Computed values

niobium(IV) oxide (NbO2) in No. 14 was studied in HSE06 hybrid DFT, where its formation energy from the elements equals -2.65 eV per atom. As measured, NbO2 (I41/a) has a formation enthalpy of -796.2 kJ/mol (298 K).
Within HSE06 hybrid DFT, In2SnSe4 in No. 12 is found to have a calculated Eg of 0.14 eV.
Within r2SCAN+rVV10, NaTlTe in Pnma is found to have a formation energy from the elements of -0.71 eV per atom.
Within r2SCAN meta-GGA, Zr2CoCuSn2(103) in No. 122 (no spin) (remark: may be polar) is found to have a surface energy γ of 1.98 J/m^2.